Calculated properties

Task: estimate the r2SCAN with HSE06 band edges result for vanadium replacing Ti in monoclinic Bi4Ti3O12 (Wyckoff position 2a (0.58, 0.25, 0.36)).
Answer: transition level ε(0/-) measured down from the CBM 0.87 eV and transition level ε(-/2-) measured down from the CBM 0.47 eV

Task: estimate the DD-RSH-CAM result for Ti replacing Ta (TiTa) in B-Ta2O5.
Answer: transition level ε(-/2-) measured down from the CBM 1.09 eV

Task: estimate the DD-RSH-CAM result for W replacing Sb (WSb) in Mg4Sb2O9 (space group P-3c1, No. 165) (remark: further charges may be stable).
Answer: transition level ε(+/0) measured down from the CBM 1.51 eV

Task: estimate the hybrid DFT (HSE06) result for an O vacancy (VO) in Bi3InMo2O12 (bismuth indium molybdenum oxide) (space group C2/c, No. 15) (frac. coords [0.1, 0.04, 0.72], Wyckoff symbol 8f) (remark: further charges may be stable).
Answer: transition level ε(2+/0) measured down from the CBM 0.78 eV

Task: estimate the DD-RSH-CAM result for Nb replacing Ti (NbTi) in RbTiO(PO4) (space group Pna2_1, No. 33) (Wyckoff position 4a (0.13, 0.5, 0.57)) (remark: further charges may be stable).
Answer: transition level ε(+/0) measured down from the CBM 1.94 eV

Task: estimate the r2SCAN with HSE06 band edges result for a La antisite on the Ba site (LaBa) in Ba2LaNbO6 (barium lanthanum niobium oxide) (space group C2/m, No. 12) (remark: further charges may be stable).
Answer: transition level ε(+/0) measured down from the CBM 0.35 eV

Task: estimate the r2SCAN with HSE06 band edges result for Si replacing Hf (SiHf) in m-HfO2 (remark: further charges may be stable).
Answer: transition level ε(-/2-) measured down from the CBM 0.69 eV

Q: What does hybrid DFT (HSE06) give for interstitial Sr (Sr_i) in SrZrF6 (strontium zirconium fluoride) (space group Cmme, No. 67) (remark: further charges may be stable)?
A: The transition level ε(+/0) measured down from the CBM is 0.91 eV.

Task: estimate the r2SCAN+rVV10 with HSE06 band edges result for S on Br's site in CsNb4Br11 (space group Pmma) (site 4j at 0.09 0.5 0.22).
Answer: transition level ε(0/-) measured down from the CBM 0.29 eV

Task: estimate the r2SCAN with HSE06 band edges result for V on Li's site in Li7NbO6 (space group R3) (site 9b at 0.01 0.39 0.46) (remark: The perfect crystal gains by a distortion that a defect or a carrier set off in another calculation, so it is probably unstable at 0 K, and these numbers are for the undistorted form).
Answer: transition level ε(+/0) measured down from the CBM 1.08 eV and transition level ε(0/-) measured down from the CBM 0.34 eV

Q: What does r2SCAN with HSE06 band edges give for Nb on Sc's site in Sc11Nb3O24 (space group P1) (site 1a at 0.18 0.36 0.88) (remark: further charges may be stable)?
A: The transition level ε(2+/+) measured down from the CBM is 0.92 eV.

Task: estimate the DD-RSH-CAM result for the H interstitial (H_i) in La2Ti2O7 (lanthanum titanium oxide) (space group P2_1, No. 4).
Answer: transition level ε(0/-) measured down from the CBM 0.68 eV

Q: What does r2SCAN with HSE06 band edges give for Fe replacing Hf (FeHf) in ordered Hf0.5Zr0.5O2 (space group Cmmm, No. 65)?
A: The transition level ε(2-/3-) measured down from the CBM is 0.11 eV.

Task: estimate the DD-RSH-CAM result for O vacancy in M-type LuTaO4 (space group C2/c) (site 8f at 0.25 0.47 0.22).
Answer: transition level ε(-/2-) measured down from the CBM 0.61 eV

Task: estimate the r2SCAN with HSE06 band edges result for interstitial Ge in Sr3GeO5 (space group P4/ncc) (remark: further charges may be stable).
Answer: transition level ε(-/2-) measured down from the CBM 0.54 eV

Task: estimate the DD-RSH-CAM result for V on W's site in Ba3W2O9 (space group R-3c) (remark: further charges may be stable).
Answer: transition level ε(-/2-) measured down from the CBM 2.07 eV

Task: estimate the r2SCAN with HSE06 band edges result for interstitial H in Ba2AlNbO6 (space group Fm-3m) (remark: further charges may be stable).
Answer: transition level ε(+/0) measured down from the CBM 0.73 eV

Q: What does r2SCAN with HSE06 band edges give for the H interstitial (H_i) in orthorhombic perovskite BaTiO3 (remark: further charges may be stable; By its imaginary polar vibration the perfect crystal would distort at 0 K, and these numbers are for the undistorted form)?
A: The transition level ε(+/0) measured down from the CBM is 0.22 eV.

Task: estimate the r2SCAN with HSE06 band edges result for interstitial O (O_i) in Nb2MoO8 (niobium molybdenum oxide) (space group P1, No. 1).
Answer: transition level ε(0/2-) measured down from the CBM 1.11 eV

Q: What does DD-RSH-CAM give for O vacancy in Ba7SrTi8O24 (space group I4mm) (site 8d at 0.25 0 0.87) (remark: further charges may be stable; By its imaginary polar vibration the perfect crystal would distort at 0 K, and these numbers are for the undistorted form)?
A: The transition level ε(2+/+) measured down from the CBM is 0.63 eV.

Task: estimate the r2SCAN with HSE06 band edges result for Fe on Ca's site in Ca5Si2N6 (space group C2/m) (site 4i at 0.09 0 0.71).
Answer: transition level ε(-/2-) measured down from the CBM 0.10 eV

Task: estimate the r2SCAN with HSE06 band edges result for Zr replacing Sc (ZrSc) in Lu3ScO6 (lutetium scandium oxide) (space group R-3, No. 148) (Wyckoff site 3b, x = 0, y = 0, z = 0.5) (remark: further charges may be stable).
Answer: transition level ε(-/3-) measured down from the CBM 0.07 eV

Task: estimate the DD-RSH-CAM result for Ti replacing In (TiIn) in ZnInGaO4 (zinc indium gallium oxide) (space group R3m, No. 160) (remark: further charges may be stable; this method failed its lab check on such levels).
Answer: transition level ε(+/0) measured down from the CBM 0.62 eV

Task: estimate the r2SCAN with HSE06 band edges result for interstitial Zn (Zn_i) in Ag2Zn3F8 (silver zinc fluoride) (space group C2/m, No. 12) (remark: further charges may be stable).
Answer: transition level ε(2+/0) measured down from the CBM 0.81 eV